DFT results

r2SCAN on HSE06 geometries predicts that Na on Al's site in wurtzite AlN (P63mc) (charge 0, spin 1, about Cs symmetry, nucleus: Na with 4 N at 2.15 to 2.21 Å, part of the defect, 2.21 Å from the atom with the most spin) has an e²qQ/h for ²³Na of -5.10 MHz and a N↑ − N↓ in the atom's Voronoi cell of 0.053 electrons.

r2SCAN predicts that cubic SrTiO3 (Pm-3m) with Sb on 12.5% of the Ti sites (2.1×10²¹ cm⁻³) (periodic array of neutral dopants, at the undoped r2SCAN lattice) (remark: not checked against measurements; forms that distort the whole host were lower) has a mean stress-free linear lattice strain of 0.395 %, a fractional lattice constant change divided by dopant number density of 1.88 Å3 and a computed strain-only band gap change ΔEg on doping of -0.027 eV.